{"formula": "cubic F6O4SnZr3", "sg": "No. 225", "xc": "SevenNet-0 (machine-learned potential)", "highest zone-centre vibration of the computed cell [cm⁻¹]": 568.1}
{"formula": "Pb3GeS4", "case": "sheet", "xc": "LDA", "highest zone-centre vibration of the computed cell [cm⁻¹]": 326.8}
{"formula": "BaSr3Zr2Sn2O12", "sg": "I4mm", "xc": "MACE-MPA-0 (machine-learned potential)", "highest zone-centre vibration of the computed cell [cm⁻¹]": 802.5}
{"formula": "monoclinic CdMgMo2O8", "sg": "No. 3", "xc": "PET-MAD-S 1.6 (machine-learned potential)", "highest zone-centre vibration of the computed cell [cm⁻¹]": 862.8}